Simulation summary

compound	symmetry	system	method	remark	result
Ir	Fm-3m	step along [011] on the (100) surface, unreconstructed, one layer high, from the vicinal (3 -1 1) surface with terraces 4.1 Å wide	DFT-PBEsol	the same calculation in r2SCAN+rVV10 missed its lab check	step formation energy E_step per unit cell along the step 256 meV; step formation energy β per unit length 94.6 meV/Å
Al1 Ru1	Pm-3m	step running parallel to [010] on Al-terminated (100) terraces, single-height step on vicinal (201) with 6.0 Å wide terraces, no reconstruction, PBEsol lowest-energy edge at midpoint chemical potentials, minimum coordination number 6 at Al, 0.5 extra Al atoms per repeat unit with respect to the bulk and terraces	r²SCAN+rVV10 on rescaled PBEsol geometries	this method missed its lab check	step energy per repeat unit at the midpoint of the pure-element chemical potential limits 1057 meV; step formation energy β per unit length (chemical potentials halfway between the elemental limits) 354.5 meV/Å; step formation energy per period in the Ru-rich limit (μ_Ru of pure Ru) 1407 meV; step formation energy per period in the Al-rich limit (μ_Al of pure Al) 706 meV
Ru	P63/mmc	alternating A- and B-type close-packed steps on the (0001) surface, average of the two alternating single-layer steps on the unreconstructed stepped (01-14) surface with 4.7 Å wide terraces	RPBE on rescaled PBEsol geometries	the same calculation in r2SCAN+rVV10 missed its lab check	step formation energy E_step per unit cell along the step 528 meV; step formation energy β per unit length 193.6 meV/Å
Ni1 Si2	-	type A step (close-packed edge, {100}-type riser) between (111) terraces, fluorite-type, stepped (112) surface, no reconstruction, full Si-Ni-Si terrace termination, terrace width = 8.8 Å, step height = 1 layer, minimum-energy edge (PBEsol, mid-range μ), CN_min = 5 (Si), stoichiometric	LDA on rescaled PBEsol geometries	the same calculation in r2SCAN+rVV10 missed its lab check	step formation energy E_step per unit cell along the step 840 meV; step formation energy β per unit length 221.6 meV/Å
Mo1 Si2	-	surface step with line direction [001] on the (110) plane, C11b structure, unreconstructed, one layer high, from the vicinal (210) surface with terraces 6.8 Å wide	DFT-PBEsol	the same calculation in r2SCAN+rVV10 missed its lab check	step formation energy E_step per unit cell along the step 1346 meV; step formation energy β per unit length 172.1 meV/Å
Mo	Im-3m	step along [01-1] (that of faces tilted towards (111)) on the (211) surface, unreconstructed, one layer high, from the vicinal (855) surface with terraces 11.7 Å wide	DFT-PBEsol	the same calculation in r2SCAN+rVV10 missed its lab check; depends on the convention for the terraces' area, here their perpendicular projection	step formation energy E_step per unit cell along the step 344 meV; step formation energy β per unit length 77.8 meV/Å
NiAl	Pm-3m	step along [010] on the Al-ended (100) surface, unreconstructed, one layer high, from the vicinal (401) surface with terraces 11.4 Å wide, lowest-energy edge termination in PBEsol at midway chemical potentials, whose least coordinated atom is Al with 8 neighbours, with 0.5 fewer Al atoms per period than the crystal and its terraces would have	r²SCAN+rVV10 on rescaled PBEsol geometries	this method missed its lab check	step energy per repeat unit at the midpoint of the pure-element chemical potential limits 50 meV; step formation energy β per unit length (chemical potentials halfway between the elemental limits) 17.5 meV/Å; step formation energy per period in the Ni-rich limit (μ_Ni of pure Ni) -294 meV; step formation energy per period in the Al-rich limit (μ_Al of pure Al) 394 meV
CoSi2	-	open step along [11-2] on the (111) surface, fluorite structure, unreconstructed, terrace ending in a whole Si-Co-Si layer, one layer high, from the vicinal (375) surface with terraces 9.4 Å wide, second lowest-energy edge termination in PBEsol at midway chemical potentials, whose least coordinated atom is Si with 5 neighbours, stoichiometric	LDA on rescaled PBEsol geometries	the same calculation in r2SCAN+rVV10 missed its lab check	step formation energy E_step per unit cell along the step 1943 meV; step formation energy β per unit length 300.0 meV/Å
WSi2	-	step along [1-11] on the (110) surface, C11b structure, unreconstructed, one layer high, from the vicinal (3 2 -1) surface with terraces 9.8 Å wide, third lowest-energy edge termination in PBEsol at midway chemical potentials, whose least coordinated atom is W with 5 neighbours, with 1 fewer Si atom per period than the crystal and its terraces would have	DFT-PBEsol	the same calculation in r2SCAN+rVV10 missed its lab check	step energy per repeat unit at the midpoint of the pure-element chemical potential limits 1942 meV; step formation energy β per unit length (chemical potentials halfway between the elemental limits) 429.7 meV/Å; step formation energy per period in the W-rich limit (μ_W of pure W) 1607 meV; step formation energy per period in the Si-rich limit (μ_Si of pure Si) 2277 meV
Cu	Fm-3m	surface step with line direction [010] on the (100) plane, unreconstructed, monatomic step, from vicinal (701), terrace width 12.5 Å	DFT-PBEsol	the same calculation in r2SCAN+rVV10 missed its lab check	step formation energy E_step per unit cell along the step 308 meV; step formation energy β per unit length 86.4 meV/Å
N1 Ti1	Fm-3m	type A step edge (close-packed, square-microfaceted) on the nitrogen-terminated (111) face, vicinal (113), terrace width = 4.3 Å, step height = 1 layer, unreconstructed, minimum-energy edge termination (PBEsol, midpoint μ), CN_min = 3 (N), N deficit vs bulk + terraces = 0.33 atoms/period	DFT-PBEsol	the same calculation in r2SCAN+rVV10 missed its lab check; the unreconstructed terrace may be unstable against steps	step energy per repeat unit at the midpoint of the pure-element chemical potential limits -650 meV; step formation energy β per unit length (chemical potentials halfway between the elemental limits) -218.3 meV/Å; step formation energy per period in the Ti-rich limit (μ_Ti of pure Ti) -1298 meV; step formation energy per period in the N-rich limit (μ_N of pure N) -2 meV
Al	Fm-3m	surface step with line direction [010] on the (100) plane, unreconstructed, monatomic step, from vicinal (301), terrace width 6.0 Å	LDA on rescaled PBEsol geometries	the same calculation in r2SCAN+rVV10 missed its lab check	step formation energy E_step per unit cell along the step 236 meV; step formation energy β per unit length 59.1 meV/Å
Ta	Im-3m	surface step with line direction [1-11] on the (110) plane, unreconstructed, monatomic step, from vicinal (3 2 -1), terrace width 6.7 Å	RPBE on rescaled PBEsol geometries	the same calculation in r2SCAN+rVV10 missed its lab check	step formation energy E_step per unit cell along the step 472 meV; step formation energy β per unit length 163.1 meV/Å